DFT results

compound, case, theory, remark, result
amorphous In-Ga-Zn oxide (In:Ga:Zn = 3:1:2), "Zn atom (bonded to 6 O at 1.98 to 2.34 Å), defect-free, quenched sample 5", LAK on r²SCAN geometries, such values missed their lab check; a learned potential made the glass, ⁶⁷Zn quadrupole coupling C_Q (eQV_zz/h) 15.1 MHz
Cu2O(100) slab with 5.6 bridge-bonded OH per nm² (native Cu oxide model), "reaction C3H9OSi* + H2 → C3H10OSi + H* at a full inhibitor layer of (dimethylamino)trimethylsilane (bound by SiMe3(NMe2) + H* → SiC3H9* + C2H7N; 2.8 per nm²), 1.43 nm² cell", HSE06-D3(BJ)//r²SCAN+rVV10, r2SCAN+rVV10 missed its lab check on layers' densities and losses; a higher saddle may lie on the way, transition-state energy relative to the separated reactants 0.90 eV; largest step barrier relative to a minimum on the path 0.64 eV
transformation of H2O2 plus Si(GeH3)4 into H2O plus Si(GeH3)3(OGeH3) under aqueous conditions, "undissociated molecules at 1 mol/L in pure water, no explicit solvent", PBE0-D3(BJ)/SMD//B3LYP-D4, checked against only a few measurements, ΔG_rxn at 25 °C -377.5 kJ mol⁻¹
AlCl3F* → AlCl2F* + Cl* on the Al-terminated Al3Ta(110) surface, -, harmonic transition-state theory on optB88-vdW//rev-vdW-DF2, the same calculation in rev-vdW-DF2 missed its lab check on barriers, "log10 of the forward rate coefficient in s⁻¹ at 200 °C 12.3; log10 of the forward rate coefficient in s⁻¹ at 300 °C 12.4; log10 of the forward rate coefficient in s⁻¹ at 400 °C 12.4; log10(k_rev/s⁻¹) at 300 °C, per site at unit coverages 10.7"
RuO2 adsorbed on Ru(10-11), -, rev-vdW-DF2, this method missed its lab check on binding energies, harmonic Gibbs free energy of adsorption at 10 Pa and 200 °C -4.84 eV; harmonic Gibbs free energy of adsorption at 10 Pa and 300 °C -4.55 eV; harmonic Gibbs free energy of adsorption at 10 Pa and 400 °C -4.27 eV
pristine Cu(111), "ordered monolayer of the phosphonic acid C6H7O3P (R-PO(OH)2 → RPO3H* + ½ H2, R = phenyl)", optB88-vdW on rev-vdW-DF2 geometries, this kind of calculation missed its lab check, "packing density with the lowest energy per molecule among 3.64, 4.55 and 5.21 4.55 molecules/nm²"
amorphous Ta2O5 with 4.7×10¹⁴ OH/cm², "MoCl5 adsorbed on a full inhibitor layer of acetylacetone (enol) (bound by Hacac + OH* → C5H7O2* + H2O; 3.1 per nm²), less one molecule per cell,, 1.27 nm² cell", HSE06-D3(BJ)//r²SCAN+rVV10, not checked against measurements; one patch of a glass that a learned potential made; the slab has a lower form, E_ads of the molecule (negative = bound) -1.55 eV
In in place of one Pd atom in the top plane of the Pd(100) surface, -, RPBE on rescaled rev-vdW-DF2 geometries, the same calculation in rev-vdW-DF2 missed its lab check on pure metals, "substitution energy of In for Pd (In referenced to gas-phase InH3 minus 3/2 H2, Pd to solid Pd) -3.69 eV; energy change on moving the impurity to this site from an equivalent site 3.9 Å below the surface -0.12 eV"